DFT results

Formula; Space group; System; Functional; Remark; ΔE_sub [eV]
MgMoN2; P63/mmc; Ga substituting for Mg, 1 in 8; rev-vdW-DF2; doubtful: it includes the strain energy of another functional's geometry; 3.05
K3ScCl6; R-3; Pb substituting for Sc, 1 in 4; PET-OMat-S (machine-learned potential); -; 5.11
monoclinic Ca2HfZrSb4; P2/m, monoclinic; bismuth-for-antimony substitution (next to 3 Ca, 1 Hf and 2 Zr), substituted fraction x = 1/16; vdW-DF-cx; doubtful: it includes the strain energy of another functional's geometry; 0.51
ScAgSe2; R3m; Te substituting for Se (6-fold site), 1 in 14; r2SCAN+D3(BJ)-ATM+SOC; doubtful: it includes the strain energy of another functional's geometry; 0.71
cubic Ir2ZnGa; Fm-3m, cubic; tin-for-gallium substitution, substituted fraction x = 1/8; mBEEF; doubtful: it includes the strain energy of another functional's geometry; 0.78
triclinic Hg5ZnSeTe5; P1, triclinic; antimony-for-tellurium substitution (site 4 of 5), substituted fraction x = 1/15; HSE06 hybrid DFT; doubtful: it includes the strain energy of another functional's geometry; 1.35
trigonal Ta3NbV2C6; P3m1, trigonal; tungsten-for-vanadium substitution (site 2 of 2), substituted fraction x = 1/8; MACE-MPA-0 (machine-learned potential); -; 0.80
orthorhombic BeZn4Se3Te2; Imm2, orthorhombic; lithium-for-zinc substitution (site 2 of 4), substituted fraction x = 1/12; HSE06 hybrid DFT; doubtful: it includes the strain energy of another functional's geometry; 0.08